First-principles data

* Ir(100) slab with a SiF adsorbate layer, surface cell area 1.19 nm²: optB88-vdW//rev-vdW-DF2 average formation energy ΔE_form per adsorbed species at 11.8 adsorbates/nm², with gaseous HF, SiH₄ and H₂ as references -3.18 eV
* SiF adlayer on the Si/Ti-terminated Ti₅Si₃(0001) surface, surface cell area 1.44 nm²: r²SCAN+rVV10//rev-vdW-DF2 (remark: not checked against measurements; a forced packing, past saturation; run without spin, with rev-vdW-DF2's change with spin added; the program warned about an electronic state) average formation energy ΔE_form per adsorbed species at 15.3 adsorbates/nm², with gaseous HF, SiH₄ and H₂ as references -1.18 eV
* atomic-H-covered Al/Cu-terminated η2-CuAl(001) surface (axes b < c < a), surface cell area 1.23 nm²: r²SCAN+rVV10//rev-vdW-DF2 (remark: not checked against measurements; lies above a mixture of thinner and denser layers in rev-vdW-DF2) E_f per adsorbate at 10.6 nm⁻² (average, referenced to H₂(g)) -0.02 eV
* adlayer of Al(CH₃) on Al/Cu-terminated θ-CuAl₂(101), surface cell area 1.41 nm²: r²SCAN+rVV10//rev-vdW-DF2 (remark: not checked against measurements; lies above a mixture of thinner and denser layers in rev-vdW-DF2) mean reaction energy per adsorbate for forming the adlayer from Al(s), CH₄(g) and H₂(g), at 2.8 nm⁻² 0.14 eV